DFT results

crystal, space group, system, theory, remark, result
CuO, -, "film with its surfaces parallel to the (101) planes, roughly 8 angstroms thick", DFT (LDA), -, electronic density of states near the Fermi level (within about 0.2 eV) 0.673 states/eV per atom
B20 RhSn (001) surface, -, 5.1 Å thick film, DFT (r2SCAN), -, electronic density of states near the Fermi level (within about 0.2 eV) 0.493 states/eV per atom
Al₂GeSiY₂ (010) surface, Amm2, 8.0 Å thick film, DFT (PBE), doubtful, electronic density of states near the Fermi level (within about 0.2 eV) 0.486 states/eV per atom
C40 Si₂V (0001) surface, -, 8.5 Å thick film, DFT (r2SCAN), -, electronic density of states near the Fermi level (within about 0.2 eV) 0.371 states/eV per atom; spin polarization near the Fermi level -12.29 %; max. atomic spin moment ms 1.412 μ_B
MoTaW (100) surface, Fmm2, 6.4 Å thick film, DFT (PBE), -, electronic density of states near the Fermi level (within about 0.2 eV) 1.319 states/eV per atom
B₂CLuNi₂ (100) surface, I4/mmm, 5.1 Å thick film, DFT (PBEsol), -, electronic density of states near the Fermi level (within about 0.2 eV) 0.492 states/eV per atom
CGeSi₂, P3m1, -, DFT (PBEsol), -, electronic density of states near the Fermi level (within about 0.2 eV) 0.252 states/eV per atom; average band velocity magnitude at EF 5.413 10⁵ m/s
C38-type AlGeMn (100) surface, -, 7.8 Å thick film, vdW-DF2, -, electronic density of states near the Fermi level (within about 0.2 eV) 0.624 states/eV per atom; spin polarization near the Fermi level -6.95 %; max. atomic spin moment ms 2.982 μ_B
PtNiSi2, Pmc21, "(010) surface, 17.4 Å film", r2SCAN+rVV10, -, electronic density of states near the Fermi level (within about 0.2 eV) 0.404 states/eV per atom
LiGe, I41/a, "(110) surface, 7.0 Å film", DFT (PBEsol), -, electronic density of states near the Fermi level (within about 0.2 eV) 0.316 states/eV per atom
As₂MgSi (11-20) surface, P3m1, 6.0 Å thick film, PBEsol+D3(BJ), -, electronic density of states near the Fermi level (within about 0.2 eV) 0.851 states/eV per atom
Pt2GeSi, Pmc21, "(010) surface, 18.3 Å film", DFT (PBE), -, electronic density of states near the Fermi level (within about 0.2 eV) 0.382 states/eV per atom